r²SCAN+rVV10 run on amorphous SiO2 bearing 2.1 trimethylsiloxy groups and 2.1 OH groups per nm², etch step (*O)3Si(OH) + HF(g) → (*O)2SiF(OH) + *OH (HF breaking the Si-O back bond), at the Si atom initially coordinated to four O atoms at 1.60, 1.61, 1.62 and 1.65 Å, breaking the 1.60 Å bond, 1.45 nm² supercell (remark: one patch of a glass that a learned potential made; one site of one small amorphous model; charges from the smooth valence density) finished: Bader effective charge of the reacting Si atom at the reaction's saddle point = 3.24 e, Bader effective charge of the reacting O atom at the reaction's saddle point = -1.56 e, Bader effective charge of the reacting F atom at the reaction's saddle point = -0.80 e, Bader effective charge of the reacting H atom at the reaction's saddle point = 0.69 e